Simulation summary

Calculations on tetragonal Hg₂MgLi (P4/mmm, No. 123) with r2SCAN yield a r2SCAN resistivity of a square wire of width 8 nm at 300 K of 15.2 μΩ cm.
Calculations on tetragonal ZrSiTe (P4/nmm, No. 129) with r2SCAN yield a r2SCAN resistivity of a square wire of width 8 nm at 300 K of 35.0 μΩ cm.
Calculations on trigonal Ba₃Ge₂C₆H₃ (P3m1, No. 156) with r2SCAN yield a r2SCAN resistivity of a square wire of width 8 nm at 300 K of 28.9 μΩ cm.
Calculations on orthorhombic Pt₃Li₃H₄ (Pmmm, No. 47) with r2SCAN yield a r2SCAN resistivity of a square wire of width 8 nm at 300 K of 4.9 μΩ cm.